First-principles data

[r2SCAN+rVV10] fluorinated (-111) surface of monoclinic HfO2 with 18.3 F atoms per nm², C atom (bonded to H, 2 C and Zr; one of 5 alike) of intact adsorbed ZrCp(NMe2)3, surface coverage 0.76 nm⁻² (remark: the surface is metastable, as it has a lower form; partly dissociated, with a bond stretched by over 18%; a bond of the surface opens): bond length C-H = 1.08 Å, shortest bond length C-C = 1.41 Å, longest bond length C-C = 1.42 Å, bond length C-Zr = 2.51 Å, height above the adsorbate-free surface's top heavy atom = 3.5 Å
[ωB97X-D3(BJ)] gaseous W(CO)4(PMe3), name: tetracarbonyl(trimethylphosphine)tungsten: Hirshfeld charge on the W atom = 0.07 e, least positive Hirshfeld charge on one carbonyl ligand = -0.16 e, most positive Hirshfeld charge on one carbonyl ligand = -0.05 e, Hirshfeld charge on the trimethylphosphine ligand = 0.28 e
[DD-r2SCAN] monoclinic zirconia, C in an interstitial position (C_i), net magnetization 1 μB (q = +1), 0 μB (q = 0) (remark: one charge is never the lowest (negative U); such barriers missed their lab check, and real ones can be far lower): classical capture barrier from the configuration-coordinate curves (electron capture at charge +1) = 0.06 eV, Marcus capture barrier (electron capture at charge +1) = 0.05 eV
[ωB97M-V with measured sublimation enthalpies] reaction Pt(CH3)3Cp(g) + 71/4 O3(g) → Pt(s) + 8 CO2(g) + 21/4 H2(g) + 71/4 O2(g) + 7/4 H2O(g) (remark: this method missed its lab check): reaction enthalpy at 298 K = -72.38 eV
[r2SCAN + harmonic transition-state theory] Ga DB backed by three N atoms near the interface of SiO2 with the polar faces of GaN, 0.7 Å into the GaN from interface 1, the Ga face, (0001), of GaN against SiO2, total charge 0, reaction: among the atoms of Ga-H + H′2, a step that breaks Ga-O, Ga-H and H-H and forms Ga-H and H-H (remark: one path at one site in one model; a more direct path may be much lower; only H's modes are counted, with one too many at the saddle; no tunnelling; not checked against measurements): kinetic isotope effect on the forward rate, hydrogen over deuterium (at 125 °C) = 1.6, kinetic isotope effect on the forward rate, hydrogen over deuterium (at 400 °C) = 1.5
[r2SCAN+rVV10] clean In0.5Ga0.5As(110) surface, etch step *AsH + HCl(g) → Cl (on 1 In) + *AsH-H (HCl splitting its H-Cl bond; once the site has reacted with 1 HCl), supercell cross-section 1.46 nm² (remark: the alloy is an ordered stand-in; charges from the smooth valence density): total Bader charge of the atoms that came from the gas (at the transition state) = -0.46 e, total Bader charge of the atoms that came from the gas (with the products adsorbed) = -0.85 e
[DD-PBE0 on HSE06 geometries] rutile TiO2 in P42/mnm, Pd on Ti's site, charge -2, spin 1, about D2h symmetry, nucleus: Ti with 6 O at 1.86 to 2.03 Å, 3.53 Å from the atom with the most spin, mean of 4 alike (remark: not checked against measurements): quadrupole coupling eQVzz/h of ⁴⁷Ti = 16.9 MHz
[RPBE + harmonic transition-state theory on rescaled rev-vdW-DF2 geometries and vibrations] near-surface diffusion of atomic O into the Pd(111) slab, 3 O adatoms per cell (5.0 per nm²), the least tightly bound one going from its lowest-energy adsorbed state to its lowest-energy absorbed state up to 2.15 Å deep, the rest staying on the surface (remark: not checked against measurements): log10 of the rate constant in s⁻¹ (200 °C) = 1.6, log10 of the rate constant in s⁻¹ (300 °C) = 3.6, log10 of the rate constant in s⁻¹ (400 °C) = 4.9
[PBEsol on HSE06 geometries] hexagonal gallium nitride, complex of Mn on the Ga site and F on the N site (MnGa–FN), charge +1, spin 5/2, about Cs symmetry, nucleus: Ga with 4 N at 1.90 to 1.96 Å, 3.24 Å from the atom with the most spin (remark: the isotropic part lacks core polarization): isotropic ⁶⁹Ga hyperfine coupling a = 12.6 MHz, axial ⁶⁹Ga hyperfine coupling b (A∥ = a + 2b) = 0.89 MHz
[collision-limit rate theory on ωB97M-V//ωB97X-D3(BJ)] ligand-exchange pathway from WH3Cl3 + BH3 to WH4Cl2 + BH2Cl in the gas phase (remark: not checked against measurements; no saddle was found, and the real rate may be far lower; the path was sought to a higher form of the product, so it may be slower): log10 of an upper bound on the rate constant in cm³ molecule⁻¹ s⁻¹ (100 °C, high-pressure limit) = -9.3, log10 of an upper bound on the rate constant in cm³ molecule⁻¹ s⁻¹ (200 °C, high-pressure limit) = -9.3, log10 of an upper bound on the rate constant in cm³ molecule⁻¹ s⁻¹ (300 °C, high-pressure limit) = -9.2, log10 of an upper bound on the rate constant in cm³ molecule⁻¹ s⁻¹ (400 °C, high-pressure limit) = -9.2
[LAK ΔSCF on r2SCAN geometries] a-InGaZnO (In:Ga:Zn = 2:2:1), hydroxyl's O at interstitial H (charge -1; with two electrons trapped on metals) (remark: a learned potential made the glass; some sites may ionize in a larger cell; some sites aren't minima in HSE06; some sites include a lasting rearrangement of the glass; most sites are probably less stable than at charge +1): scatter (1σ) of the core-level O 1s binding-energy shift (over 33 sites) = 0.50 eV
[rev-vdW-DF2] H2 on the Al-terminated (110) surface of γ-TiAl bearing 13.9 N atoms per nm², cell cross-section 1.37 nm^2 (remark: this method missed its lab check on clean surfaces; the surface itself rearranges; the layer rearranges into a lower form than its reference; an adsorbed state may be short-lived; the layer has a lower arrangement that the search missed; may include a further rebuilding of the surface): adsorption energy (negative if bound) = -0.21 eV, change in adsorption energy from the clean surface (positive if weaker) = -0.17 eV
[DFT (r2SCAN)] amorphous In-Ga oxide (In:Ga = 2:1), O atom (neighbours Ga at 1.85 Å (which has 4 O), In at 2.24 Å (5 O), In at 2.34 Å (5 O), In at 2.54 Å (6 O); 2.3 Å from the defect) at an O vacancy holding one H (charge +1; as H on metal; the missing O was bonded to 2 In and 2 Ga; nearest metals Ga at 1.8 Å, In at 2.2 Å, Ga at 2.3 Å, In at 2.4 Å and Ga at 3.4 Å) (remark: not checked against measurements; a learned potential made the glass; the structure isn't a minimum in HSE06; without the cell's charged background, about 0.2 eV higher per unit of positive charge; with the core hole its sign may differ): initial-state O 1s binding-energy shift (relative to its element's mean in the defect-free film) = 0.47 eV, initial-state O 1s binding-energy shift (relative to the same atom without the defect) = 0.81 eV
[DFT (r2SCAN)] C-type yttrium oxide, complex of H in an interstitial position and Si on the Y site (H_i–Si_Y), charge state +2, at the Y site coordinated by 6 O at 2.25–2.33 Å: Bader charge of O (one atom 1.1 Å from the defect's centre) = -1.43 e, Bader charge of O (one atom 2.0 Å from the defect's centre) = -1.59 e, Bader charge of O (mean over 2 atoms 2.3 Å from the defect's centre) = -1.58 e, Bader charge of Y (mean over 2 atoms 2.4 Å from the defect's centre) = 2.21 e, Bader charge of Y (one atom 2.6 Å from the defect's centre) = 2.22 e, Bader charge of O (one atom 3.4 Å from the defect's centre) = -1.45 e
[DFT (r2SCAN)] amorphous gallium zinc oxide with an atomic Ga:Zn ratio of 1:2, Zn atom (with a share of the trapped electrons; neighbours O at 1.96, 2.01 and 2.16 Å; nearest metal Ga at 2.61 Å; 1.9 Å from the defect) at an O vacancy holding one H (charge -1; as H on metal; the missing O was bonded to 1 Ga and 3 Zn; nearest metals Ga at 1.7 Å, Zn at 1.9 Å, Zn at 2.1 Å, Zn at 2.3 Å and Ga at 3.5 Å) (remark: not checked against measurements; a learned potential made the glass; metals trap two of the electrons, and in HSE06 such forms are almost never as stable as charge +1; without the cell's charged background, about 0.2 eV higher per unit of positive charge; with the core hole its sign may differ): initial-state Zn 1s binding-energy shift (relative to its element's mean in the defect-free film) = 0.47 eV, initial-state Zn 1s binding-energy shift (relative to the same atom without the defect) = 0.18 eV
[ωB97X-D3(BJ)] transition state of the gas-phase abstraction Rh(MeCp)(chd) + O → Rh(cyclo[C(CH2)CHCHCHCH])(chd) + OH, triplet path; chd: 1,3-cyclohexadiene: C-H distance (breaking bond) = 1.36 Å, C-H Mayer bond order (breaking bond) = 0.54, O-H distance (forming bond) = 1.22 Å, O-H Mayer bond order (forming bond) = 0.48
[r2SCAN-D4//ωB97X-D3(BJ)] gas-phase dissociative ionization e⁻ + IrCp(vtms)(CO) → IrCp(CO)⁺ + SiMe3(vinyl) + 2 e⁻, vtms: vinyltrimethylsilane (remark: not checked against measurements): thermochemical threshold energy at 0 K = 9.77 eV
[HSE06 (partly with r2SCAN force constants) + T-matrix and Boltzmann transport] cubic zinc telluride, Si on the Zn site (SiZn), uncharged, Si shifted off its lattice site, akin to an interstitial next to a vacancy, 1E20 defects per cm³ (remark: the same calculation in r2SCAN missed its lab check): lattice thermal conductivity at 300 K (free paths limited by boundaries to 20 nm) = 2.18 W/(m K), lattice thermal conductivity at 300 K (free paths limited by boundaries to 100 nm) = 3.93 W/(m K), lattice thermal conductivity at 300 K (free paths limited by boundaries to 1000 nm) = 7.14 W/(m K)
[PBEsol ΔSCF on r2SCAN+rVV10 geometries] Al2O3(0001) (α phase, clean surface), Cl atom (bonded to Al of the surface) of intact adsorbed SiH3Cl, surface coverage 0.73 nm⁻² (remark: not checked against measurements; partly dissociated, with a bond stretched by over 18%; at best metastable, as a reacted form is lower; a bond of the surface opens): core-level Cl 2p3/2 binding-energy shift (relative to Cl bonded to Si in gaseous SiH3Cl) = -1.82 eV
[DFT (r2SCAN)] amorphous gallium zinc oxide with an atomic Ga:Zn ratio of 1:5, O atom (of those within 4 Å) whose 1s level changes most at an O vacancy (charge +2) (remark: such values missed their lab check; a learned potential made the glass; some sites include a lasting rearrangement of the glass): size of the quadrupole coupling C_Q of ¹⁷O (mean over 29 sites) = 3.17 MHz, size of the quadrupole coupling C_Q of ¹⁷O (lowest of 29 sites) = 0.85 MHz, size of the quadrupole coupling C_Q of ¹⁷O (highest of 29 sites) = 5.46 MHz, scatter (1σ) of the size of the quadrupole coupling C_Q of ¹⁷O (over 29 sites) = 1.23 MHz, size of the quadrupole coupling C_Q of ¹⁷O (mean over the 5 sites where it's bonded to 1 Ga and 2 Zn) = 4.66 MHz, size of the quadrupole coupling C_Q of ¹⁷O (mean over the 12 sites where it's bonded to 1 Ga and 3 Zn) = 2.93 MHz
[ωB97X-D3(BJ)] the gas-phase protolysis W(CH3)6 + N2H4 → W(NH2NH)(CH3)5 + CH4: W-C distance (reacting bond in the first reactant) = 2.13 Å, W-C Mayer bond order (reacting bond in the first reactant) = 1.09, Hirshfeld charge on the W in the first reactant = 0.64 e, H-N distance (reacting bond in the second reactant) = 1.02 Å, H-N Mayer bond order (reacting bond in the second reactant) = 0.99
[HSE06 on r2SCAN geometries] In-doped diamond (Fd-3m) with [In] = 5.5×10²¹ cm⁻³ (3.12 at.% on C sites), periodic dopants in charge state q = 0, undoped lattice parameters from r2SCAN, w/o SOC (remark: not checked against measurements; its carriers are neither clearly free nor bound; the valence band edge is ill-defined): calculated mean energy of the second-lowest impurity band in the gap (above the valence band edge) = 0.69 eV, calculated bottom of the second-lowest impurity band in the gap (above the valence band edge) = 0.38 eV, calculated top of the second-lowest impurity band in the gap (above the valence band edge) = 1.66 eV, filling of the second-lowest impurity band in the gap = 96 %, share on In of the second-lowest impurity band in the gap = 27 %, share on In's neighbors of the second-lowest impurity band in the gap = 37 %
[LAK on r2SCAN geometries] amorphous indium gallium oxide with an atomic In:Ga ratio of 1:5, Ga atom (bonded to 5 O; 3.95 Å from the defect) (the lower in coupling of 2 such) at an O vacancy holding one H (charge -1; as H on metal; the missing O was bonded to 3 Ga; nearest metals Ga at 1.8 Å, Ga at 1.8 Å, Ga at 2.6 Å, Ga at 3.4 Å and Ga at 3.5 Å) (remark: such values missed their lab check; a learned potential made the glass; metals trap two of the electrons, and in HSE06 such forms are almost never as stable as charge +1; includes a lasting rearrangement of the glass): quadrupole coupling C_Q of ⁷¹Ga = -13.8 MHz
[r2SCAN+rVV10] non-crystalline Si3N4 functionalized with NH2 at 4.3 groups/nm² and NH at 4.3 groups/nm², C atom (in C11H20O2; bonded to 2 C and O) of reacted 2,2,6,6-tetramethyl-3,5-heptanedione (enol) (inserted into a surface Si-N bond), surface coverage 0.43 nm⁻² (remark: one small patch, and a learned potential made the glass; the surface is metastable, as it has a lower form; other products may be lower): shortest bond length C-C = 1.34 Å, longest bond length C-C = 1.52 Å, bond length C-O = 1.36 Å, height above the adsorbate-free surface's top heavy atom = 1.5 Å
[ωB97X-D3(BJ)] the reactant complex of the gas-phase protolysis InF3 + HN(CH3)2 → In(N(CH3)2)F2 + HF, singlet: entropy at 298 K and 1 bar relative to the separated reactants = -153.6 J/(mol K), total Hirshfeld charge on the first reactant's atoms = -0.36 e
[rev-vdW-DF2//r2SCAN+rVV10] CoF2(110) surface, reaction Co* + 2 F* + 2 HCl(g) → Co vacancy + CoCl2(g) + 2 HF(g) at a top Co atom (originally bonded to 5 F), 1.25 nm^2 surface supercell (remark: r2SCAN+rVV10 missed its lab check on which materials etch; its electronic state is in doubt): overall reaction energy per atom removed = 2.29 eV
[RPBE//rev-vdW-DF2] the reaction MoCp(CO)2(NO)* → Mo(CO)2(NO)* + (Cp)* on Mo(110) precovered with 9.1 CO per nm², 1.75 nm² cell (remark: an adsorbed state may be short-lived; a lower path may have been missed; only an estimate, as no saddle converged): activation barrier from the adsorbed reactant = 3.83 eV
[harmonic transition-state theory on r2SCAN+rVV10//rev-vdW-DF2] Rh(CH2CHCH2)2(CH2CHCH)* → Rh(CH2CHCH2)2* + CH2CHCH* on Rh(100) (remark: the same calculation in rev-vdW-DF2 missed its lab check on barriers; the path may not begin at the reactant's pose): log10 of the backward rate constant in s⁻¹ (300 °C, per site at unit coverages) = 7.3
[r2SCAN+rVV10] H/Si(001)-(2×1) (fully covered apart from the reacting sites), band of the Ge-H stretch of GeH bonded to three Si (one mode per cell) at the reacting site after the step H2O(g) → OH* + H* (at the two atoms of one dimer (bare Si and bare Ge)), supercell cross-section 2.4 nm² (remark: the product may have lower forms): mean length of the stretching bonds = 1.537 Å, Cartesian force constant between the bond's two atoms (along the bond) = 15.2 eV/Å²
[DFT-PBEsol] bare surface of amorphous InGaZnO4, band of the Al-C stretch of CH3 bonded to Al (mixed with the motion of the slab's own bonds; one mode per cell) at the reacting site after the step AlMe2* → AlMe* + Me* (earlier: AlMe3 monomer dissociates at its bond to Me), supercell cross-section 1.2 nm² (remark: not checked against measurements; one small patch, and a learned potential made the glass; the product may have lower forms; rough, from few k-points): infrared intensity (per cell, summed over both in-plane directions) = 140 km/mol
[DFT (r2SCAN)] amorphous indium zinc oxide with an atomic In:Zn ratio of 1:3, O atom (bonded to 2 In and 1 Zn; 2.64 Å from the defect) at an O vacancy (charge +2; the missing O was bonded to 1 In and 3 Zn; nearest metals Zn at 2.2 Å, Zn at 2.2 Å, In at 2.6 Å, Zn at 2.6 Å and Zn at 3.5 Å) (remark: not checked against measurements; a learned potential made the glass; without the cell's charged background, about 0.2 eV higher per unit of positive charge; with the core hole its sign may differ): initial-state O 1s binding-energy shift (relative to its element's mean in the defect-free film) = 0.32 eV, initial-state O 1s binding-energy shift (relative to the same atom without the defect) = 0.49 eV
[DFT-PBEsol] orthorhombic TiSi2 (titanium disilicide) in #70, tantalum atoms randomly occupying titanium lattice sites, defect-to-lattice-site ratio 2.9:100, corresponding to 9% of the titanium positions: density of states at the Fermi level = 0.35 states/(eV atom)